DFT results

Q: What does optB88-vdW give for Ti2Cu3Ga in Cmmm?
A: The density of states within about 0.2 eV of the Fermi level is 1.007 states/eV per atom, the spin polarisation near the Fermi level is 14.74 % and the largest spin moment on one atom is 0.629 μB.

Task: estimate the TPSS result for Hf2GaN in R-3m.
Answer: density of states within about 0.2 eV of the Fermi level 0.356 states/eV per atom and mean Fermi velocity 5.257 10⁵ m/s

Q: What does hybrid DFT (HSE06) give for Ag2CuAl2 in I4/mmm (on the lattice of Ag2CuIn2)?
A: The density of states within about 0.2 eV of the Fermi level is 0.300 states/eV per atom.

Task: estimate the r2SCAN+rVV10 result for Ir2B3 in P63/mmc.
Answer: density of states within about 0.2 eV of the Fermi level 0.214 states/eV per atom